First-principles data

At the r2SCAN meta-GGA level, GeBiSbTe4 [C2/m] (-0.5% biaxial strain in the (010) plane) shows an energy relative to the unstrained structure of 0.437 meV atom⁻¹ and an average in-plane stress (σxx + σyy)/2 (tensile > 0) of -0.423 GPa.